Calculated properties

| compound | space group | system | method | remark | mean phonon-defect scattering rate from the mass change alone (2 THz) [ns⁻¹] | mean phonon-defect scattering rate from the mass change alone (3 THz) [ns⁻¹] | mean phonon-defect scattering rate from the mass change alone (4 THz) [ns⁻¹] | mean phonon-defect scattering rate from the mass change alone (6 THz) [ns⁻¹] | mean phonon-defect scattering rate from the mass change alone (8 THz) [ns⁻¹] | mean phonon-defect scattering rate from the mass change alone (12 THz) [ns⁻¹] |
|---|---|---|---|---|---|---|---|---|---|---|
| 4H-SiC | No. 186 | W-on-Si substitution (W_Si), 1×10²⁰ cm⁻³ neutral defects on silicon k sites in 4H, 2 unpaired spins each | r2SCAN + T-matrix and Boltzmann transport | this method missed its lab check; leaves out scattering by the defect's spin or reorientation | 3.5 | 40 | 600 | 140 | 62 | 67 |